{"formula": "Hf₄ZrN₅", "sg": "I4/mmm", "case": "biaxially strained by -2% in the (001) plane", "xc": "PBEsol", "remark": "doubtful", "E_strain [meV per atom]": 21.75}
{"formula": "BaZnAsF", "sg": "P4/nmm", "case": "uniaxial strain ε = -0.8% along [100]", "xc": "r2SCAN", "E_strain [meV per atom]": 0.404, "axial stress under uniaxial loading (tensile positive) [GPa]": -0.763}
{"formula": "cuprite copper(I) oxide", "case": "biaxially strained by -1.2% in the (111) plane", "xc": "PBEsol", "E_strain [meV per atom]": 0.173, "mean in-plane stress σ_∥ (positive = tensile) [GPa]": -0.103}
{"formula": "ZrSnSSe₃", "sg": "P3m1", "case": "(0001) in-plane biaxial strain of +2.4%, no out-of-plane cell relaxation", "xc": "SevenNet-l3i5+D3(BJ) (machine-learned potential)", "E_strain [meV per atom]": 11.04, "mean in-plane stress σ_∥ (positive = tensile) [GPa]": 2.815}
{"formula": "Cd₂SSe", "sg": "R3m", "case": "biaxially strained by +1.5% in the (0001) plane", "xc": "SevenNet-l3i5 (machine-learned potential)", "E_strain [meV per atom]": 3.137, "mean in-plane stress σ_∥ (positive = tensile) [GPa]": 1.187}
{"formula": "InGaAl₂N₄", "sg": "Cm", "case": "uniaxial strain ε = -1.2% along [010]", "xc": "SevenNet-l3i5 (machine-learned potential)", "E_strain [meV per atom]": 1.310, "axial stress under uniaxial loading (tensile positive) [GPa]": -2.892}
{"formula": "HfZr₃O₈", "sg": "Amm2", "case": "biaxially strained by -1% in the (001) plane", "xc": "PBEsol", "E_strain [meV per atom]": 4.130, "mean in-plane stress σ_∥ (positive = tensile) [GPa]": -5.829}
{"formula": "In₂TeSe", "case": "two-dimensional (2D) nanosheet, +2% in-plane uniaxial strain perpendicular to the shortest lattice vector, other dimensions fixed", "xc": "PBEsol", "E_strain [meV per atom]": 2.198, "σ_2D (uniaxial, tensile positive) [N/m]": 0.937}
{"formula": "BST50 (BaSrTi₂O₆)", "sg": "Imm2", "case": "uniaxial strain ε = +1.2% along [100]", "xc": "rigid-ion Morse (force field)", "remark": "doubtful", "E_strain [meV per atom]": 1.287, "axial stress under uniaxial loading (tensile positive) [GPa]": 2.772}
{"formula": "NaAlSi", "sg": "P4/nmm", "case": "biaxially strained by +0.5% in the (110) plane", "xc": "PET-OMat-S (machine-learned potential)", "E_strain [meV per atom]": 0.223, "mean in-plane stress σ_∥ (positive = tensile) [GPa]": 0.331}
{"formula": "WMo2", "sg": "P-3m1", "case": "+0.5% biaxial strain in the (0001) plane", "xc": "EAM (force field)", "E_strain [meV per atom]": 1.181, "mean in-plane stress σ_∥ (positive = tensile) [GPa]": 2.407}
{"formula": "NaMgF3", "sg": "Pnma", "case": "+0.75% biaxial strain in the (001) plane", "xc": "PET-OMat-S+D3(BJ) (machine-learned potential)", "E_strain [meV per atom]": 0.601, "mean in-plane stress σ_∥ (positive = tensile) [GPa]": 1.101}
{"formula": "GeSi₃O₈", "sg": "C2/m", "case": "biaxially strained by -1% in the (010) plane", "xc": "PET-MAD-S 1.6 (machine-learned potential)", "E_strain [meV per atom]": 2.509, "mean in-plane stress σ_∥ (positive = tensile) [GPa]": -5.070}
{"formula": "CuAu-ordered Ga2SbAs", "sg": "P-4m2", "case": "+1.6% biaxial strain in the (100) plane", "xc": "PBEsol", "E_strain [meV per atom]": 4.773, "mean in-plane stress σ_∥ (positive = tensile) [GPa]": 1.935}
{"formula": "Sn₂GeSi", "sg": "R3m", "case": "uniaxial strain ε = -2% along [0001]", "xc": "GFN1-xTB (tight binding)", "E_strain [meV per atom]": 2.734, "axial stress under uniaxial loading (tensile positive) [GPa]": -1.458}
{"formula": "PdAu2Ag2Sb", "sg": "P-4m2", "case": "+4.5% shear strain between [110] and [001]", "xc": "CHGNet 0.3.0 (machine-learned potential)", "E_strain [meV per atom]": 1.390, "shear stress [GPa]": 0.444}
{"formula": "Zr₄Hf₃N₇", "sg": "C2/m", "case": "biaxially strained by +2% in the (001) plane", "xc": "MACE-MPA-0 (machine-learned potential)", "E_strain [meV per atom]": 12.39, "mean in-plane stress σ_∥ (positive = tensile) [GPa]": 8.136}
{"formula": "Ag₅CuSn₂", "sg": "Pmm2", "case": "biaxially strained by +1.5% in the (001) plane", "xc": "PBEsol", "remark": "doubtful", "E_strain [meV per atom]": 3.187}
{"formula": "NaBaZrBiO₆", "sg": "F4̄3m", "case": "biaxially strained by +0.5% in the (001) plane", "xc": "PBEsol", "E_strain [meV per atom]": 0.603, "mean in-plane stress σ_∥ (positive = tensile) [GPa]": 1.642}
{"formula": "η′-Cu₆Sn₅", "case": "biaxially strained by +1% in the (001) plane", "xc": "PET-MAD-S 1.6 (machine-learned potential)", "E_strain [meV per atom]": 1.493, "mean in-plane stress σ_∥ (positive = tensile) [GPa]": 1.328}
{"formula": "YFe₃", "sg": "R3̄m", "case": "biaxially strained by -0.8% in the (0001) plane", "xc": "SevenNet-l3i5 (machine-learned potential)", "E_strain [meV per atom]": 0.939, "mean in-plane stress σ_∥ (positive = tensile) [GPa]": -1.220}
{"formula": "PtCu₃Sn₄", "sg": "P2/m", "case": "biaxially strained by +1% in the (010) plane", "xc": "PET-OMat-S (machine-learned potential)", "E_strain [meV per atom]": 1.290, "mean in-plane stress σ_∥ (positive = tensile) [GPa]": 1.026}
{"formula": "cubic BaZrO3", "sg": "Pm-3m", "case": "+0.75% shear strain between [001] and [110]", "xc": "PET-OMAD-S (machine-learned potential)", "E_strain [meV per atom]": 0.215, "shear stress [GPa]": 0.617}
{"formula": "MgZn₅O₆", "sg": "P3m1", "case": "+3% uniaxial deformation along [11̄00], cell otherwise fixed", "xc": "rigid-ion Morse (force field)", "E_strain [meV per atom]": 6.563, "axial stress under uniaxial loading (tensile positive) [GPa]": 5.906}